First-principles data

Within r2SCAN meta-GGA, Na₄NiO₄ [No. 2] is found to have a ρ of 3.08 g/cm3 and an E_coh per atom of 3.61 eV atom⁻¹.
Within r2SCAN meta-GGA, Ba₁₁Sb₄Se₅ [No. 12] is found to have a net magnetization of 0.00 μB/atom.
AlNiPt₂ [No. 123] was studied in DFT (PBE), where its compression modulus equals 208 GPa.
Within r2SCAN meta-GGA, ordered BaSb₀.₅As₀.₅ [No. 157] is found to have a net magnetization of 0.00 μB/atom.
Within r2SCAN+rVV10, AlHSe [Pbca] is found to have a formation energy per atom of -0.54 eV atom⁻¹.
Cl₅K₂NOs [No. 107] was studied in DFT (PBE), where its ρ equals 3.12 g/cm3, its E_hull (compound itself excluded from the hull) equals 99 meV atom⁻¹ and its E_coh per atom equals 3.53 eV atom⁻¹.
Within vdW-DF-cx, tungsten sulfide selenide [No. 160] is found to have an energy per unit area required to peel a layer from the bulk of 24.9 meV/Å^2.
Within r2SCAN meta-GGA, BNbPt [No. 63] is found to have a volume per atom of 12.7 Å^3/atom.